[r2SCAN+rVV10] adsorbed SiH4 on Ge(111):Cl with every surface Ge site bearing one Cl, coverage 0.80 per nm², intact: d_min(Si_ads···Cl_surf), nonbonded = 3.93 Å, largest change in Si–H bond distance upon adsorption = 0.001 Å
[r2SCAN+rVV10] SiF4 on chlorinated monoclinic HfO2(-111) with 2.3 terminal and 6.9 bridging Cl per nm², coverage 0.76 per nm², intact: d_min(Si_ads···Cl_surf), nonbonded = 3.51 Å, largest change in Si–F bond distance upon adsorption = 0.007 Å